First-principles data

Crystal & Symmetry & Method & Remark & Largest atomic magnetic moment [μ_B] & Saturation magnetisation μ_0M_s [T] & Energetic preference for ferromagnetism over the lowest-lying alternative ordering [meV per magnetic atom] \\
\hline
hexagonal EuB$_2$O$_3$F$_2$ & P6$_3$cm, no. 185 & DFT-r2SCAN & the magnetic order is undecided & 6.80 & 1.03 & 0.0 \\